Simulation summary

(0001) surface of β-Si$_3$N$_4$ bearing 6.0 NH$_2$ and 6.0 NH per square nanometer, band of the scissor of NH2 bonded to Hf and Si (one mode per cell) at the reacting site after the step N-Hf(NH2)(NEtMe)2* + NH3 → N-Hf(NH2)2(NEtMe)* + HNEtMe (earlier: Hf(NEtMe)4 binds at N-H and loses NEtMe as HNEtMe, then NH3 replaces the grafted group's NEtMe with NH2, releasing HNEtMe), supercell cross-section 1.5 nm²
functional: PBEsol
remark: not checked against measurements; the product may have lower forms
out-of-plane IR intensity per cell: 4.2 km/mol

α-quartz silica, N-S pair (N$_{\mathrm{O}}$–S$_{\mathrm{O}}$), charge 0, spin 1/2, about C1 symmetry, nucleus: S with 2 Si at 2.09 Å, part of the defect, 2.78 Å from the atom with the most spin
functional: HSE06
e²Qq/h of ³³S: -16.9 MHz
η: 0.80
integrated spin magnetization in the atom's Voronoi volume: 0.155 electrons
s-projected spin magnetization within the atom's PAW sphere: 0.008 electrons
net p-electron spin within the atom's projector augmented-wave sphere: 0.102 electrons
N$_d$↑ − N$_d$↓ in the atom's PAW sphere: 0.002 electrons

amorphous phase of In-Ga-Zn-O with 1:4:1 cation stoichiometry, O atom (bonded to 1 In and 2 Ga; 2.73 Å from the defect) at an O vacancy holding one H (charge +1; as H on metal; the missing O was bonded to 3 Ga; nearest metals Ga at 1.8 Å, Ga at 2.0 Å, Ga at 2.5 Å, Ga at 3.4 Å and In at 3.6 Å)
functional: HSE06 on r2SCAN geometries
remark: such values missed their lab check; a learned potential made the glass
¹⁷O C_Q: 4.56 MHz

surface-bound N atom on a slab of TiSi(210) with Si and Ti in the top layer, axes b < c < a, 1.0 N atoms/nm², most stable site
functional: rev-vdW-DF2
z(N) − z(top atoms of clean surface): 0.58 angstrom
shortest d(N–Si): 1.78 angstrom
shortest d(N–Ti): 1.91 angstrom
QTAIM charge of N: -1.65 e